First-principles data

compound; symmetry; case; method; remark; result
CeLaH4; R-3m; Sr substituting for Ce, 25% Sr; DFT (PBEsol); -; "total magnetization of the cell 2.86 μB; largest single-site spin moment (m_max) 0.774 μB; DOS within ~0.4 eV of EF 0.970 states/eV per atom; near-EF spin polarization 58.53 %"
Cs3RbBr2I2; R-3m; Te_I, 1/8 substitution; DFT (PBEsol); doubtful; largest single-site spin moment (m_max) 0.706 μB
MgZnCl4; -; Cu_Zn in a sheet, Cu doping level: 16.7%; DFT (PBE); -; E_vac − E_VBM 7.03 eV
MnP-type nickel monogermanide (100) surface; -; 8.1 Å slab; r2SCAN meta-GGA; -; DOS within ~0.2 eV of EF 0.549 states/eV per atom